Calculations on Al6WTi [C2/m, no. 12] with DFT (r2SCAN) yield a formation energy of -0.33 eV/atom.
Calculations on ordered ZnSn0.25Ge0.25Si0.5N2 [P1, no. 1] with PBE+D3 (remark: doubtful: it includes the strain energy of another functional's geometry) yield a formation energy of -0.45 eV/atom.
Calculations on Hf2ZrTiO8 [P-4m2] with DFT (PBE) yield a formation energy of -3.25 eV/atom.
Calculations on AgCuSn [I4mm] with PET-OMAD-S (machine-learned potential) yield a formation energy of 0.07 eV/atom.
Calculations on ordered NiTe0.5Se0.5 [P-6m2, no. 187] with DFT (PBEsol) yield a formation energy of -0.23 eV/atom.
Experiment gives BaTiO3 (P4mm) a formation enthalpy of -1659.8 kJ/mol (298 K). With WC, we obtain for cubic BTO a formation energy of -3.19 eV/atom.
Calculations on ordered AlP0.25As0.75 [Cm, no. 8] with DFT (r2SCAN) yield a formation energy of -0.65 eV/atom.
With SevenNet-0 (machine-learned potential), we obtain for a two-dimensional structure of PbCuO2 a formation energy of -0.77 eV/atom.
Calculations on HgSnSTe [Pmm2, no. 25] with DFT-LDA (remark: doubtful: it includes the strain energy of another functional's geometry) yield a formation energy of -0.21 eV/atom.
Calculations on zirconium germanate (ZrGeO4) [P-421m, no. 113] with DFT (r2SCAN) yield a formation energy of -2.71 eV/atom.
With DFT (PBEsol), we obtain for ordered CdS0.75Se0.25 [R-3m, no. 166] a formation energy of -0.51 eV/atom.
Calculations on MoTaN2 [P-6, no. 174] with RPBE (remark: doubtful: it includes the strain energy of another functional's geometry) yield a formation energy of -0.54 eV/atom.
Calculations on In8CoLa2 [P4/mmm, no. 123] with DFT (PBEsol) yield a formation energy of -0.40 eV/atom.
Calculations on MoZrSe2Te2 [Pm, no. 6] with revTPSS (remark: doubtful: it includes the strain energy of another functional's geometry) yield a formation energy of -0.65 eV/atom.
Calculations on Ca3Zr3Sn2C2 [P-4m2] with DFT (PBEsol) yield a formation energy of -0.43 eV/atom.
With DFT (PBEsol), we obtain for a two-dimensional structure of TaSnTiTe6 a formation energy of -0.29 eV/atom.
Calculations on Cs2TeBr3I3 [R3m, no. 160] with DFT (PBE) (remark: doubtful: it includes the strain energy of another functional's geometry) yield a formation energy of -1.07 eV/atom.
Calculations on Er2Ni2Sn [P4/mbm] with DFT (PBE) yield a formation energy of -0.61 eV/atom.
Calculations on VOF3 [P-421m] with PBE+D3(BJ) yield a formation energy of -2.60 eV/atom.
With rev-vdW-DF2, we obtain for ordered W0.75Mo0.25S2 [P-6m2, no. 187] a formation energy of -0.98 eV/atom.
Calculations on SnSi3O8 [R3m] with DFT (PBEsol) (remark: doubtful: it includes the strain energy of another functional's geometry) yield a formation energy of -2.41 eV/atom.
With DFT (PBEsol), we obtain for Cd5ZnO6 [P-3m1] a formation energy of -1.11 eV/atom.
Calculations on LaGdSi4 [I-4m2, no. 119] with DFT (r2SCAN) (remark: doubtful: it includes the strain energy of another functional's geometry) yield a formation energy of -0.62 eV/atom.
With RPBE, we obtain for VTaZrSc [Pmm2, no. 25] (remark: doubtful: it includes the strain energy of another functional's geometry) a formation energy of 0.30 eV/atom.